Cd adatom on freestanding 1T-PtSe2 (monolayer) with an isolated Pt vacancy, adsorption from the upper side, relaxed; r2SCAN+rVV10 (remark: this method missed its lab check); z coordinate relative to the sheet's mid-plane: 3.26 Å
Cd adatom on a free-standing 1T-HfS2 monolayer containing a single top-layer S vacancy, initial adsorption site, atom arriving from below; r2SCAN+rVV10 (remark: this method missed its lab check); z coordinate relative to the sheet's mid-plane: -4.30 Å
system of one O atom and an unsupported 1H-WSe2 monolayer with one vacant Se site in its upper face, where it settles when brought in from above; r2SCAN+rVV10; signed height above the sheet's mid-plane: 0.99 Å; net atomic charge of O from Bader analysis: -1.11 e; μ_O (PAW sphere): 0.00 μB; distance from the guest O to the nearest W atom in the sheet: 2.07 Å; maximum displacement d_max of any atom in the sheet: 0.03 Å; net magnetic moment: 0.00 μB
one Bi atom on free-standing monolayer 1H-MoTe2 with O in place of one Te of the upper face, at the transition state for passing through; r2SCAN+rVV10; z coordinate relative to the sheet's mid-plane: -1.81 Å; net atomic charge of Bi from Bader analysis: 0.32 e; μ_Bi (Hirshfeld): 0.02 μB; total spin magnetic moment: 1 μB; shortest Bi-Mo distance: 2.76 Å; shortest Bi-Te distance: 2.77 Å
lone cesium atom on a free-standing one-layer 1H-WS2 membrane with a top-side S vacancy dimer, at the top of the penetration barrier; r2SCAN+rVV10; z coordinate relative to the sheet's mid-plane: -0.96 Å; net atomic charge of Cs from Bader analysis: 0.55 e; μ_Cs (Hirshfeld): 0.05 μB; total spin magnetic moment: 1 μB; shortest Cs-W distance: 2.62 Å; shortest Cs-S distance: 2.63 Å
single Sr atom on freestanding monolayer 1H-WS2 with one W and three adjacent S atoms removed from the upper face, at the top of the penetration barrier; r2SCAN+rVV10; z coordinate relative to the sheet's mid-plane: -0.55 Å; net atomic charge of Sr from Bader analysis: 1.36 e; μ_Sr (Hirshfeld): 0.00 μB; total spin magnetic moment: 0.0 μB; shortest Sr-S distance: 2.69 Å; shortest Sr-W distance: 3.19 Å
one bismuth atom on free-standing monolayer 1H-MoSe2 with oxygen in place of one selenium of the upper face, at the top of the penetration barrier; r2SCAN+rVV10; z coordinate relative to the sheet's mid-plane: -1.24 Å; net atomic charge of Bi from Bader analysis: 0.66 e; μ_Bi (Hirshfeld): 0.16 μB; total spin magnetic moment: 1 μB; shortest Bi-O distance: 2.58 Å; shortest Bi-Se distance: 2.59 Å
lone vanadium atom on a free-standing one-layer 1H-WSe2 membrane with a top-side Se vacancy dimer, adsorption from the upper side, relaxed; r2SCAN+rVV10 (remark: this method missed its lab check); z coordinate relative to the sheet's mid-plane: 1.86 Å
one V atom on free-standing monolayer GaSe with one Se vacancy in the upper face, at its deepest site; r2SCAN+rVV10; z coordinate relative to the sheet's mid-plane: 0.08 Å; net atomic charge of V from Bader analysis: 0.80 e; μ_V (Hirshfeld): 0.99 μB; total spin magnetic moment: 1 μB; shortest V-Ga distance: 2.42 Å; shortest V-Se distance: 2.70 Å
one cadmium atom on free-standing monolayer 1H-MoSe2 with oxygen in place of one selenium of the upper face, adsorption from the upper side, relaxed; r2SCAN+rVV10 (remark: this method missed its lab check); z coordinate relative to the sheet's mid-plane: 3.63 Å
single Sc atom on freestanding GaSe monolayer with one Se vacancy in the top Se layer, adsorption from the upper side, relaxed; r2SCAN+rVV10 (remark: this method missed its lab check); z coordinate relative to the sheet's mid-plane: 2.94 Å